First-principles data

formula & space group & system & functional & WF [eV] \\
\hline
Ti$_{3}$Nb$_{2}$C$_{2}$N$_{3}$(110) surface & I4/mmm, #139 & 8.6 Å thick film & DFT (r2SCAN) & 3.06 \\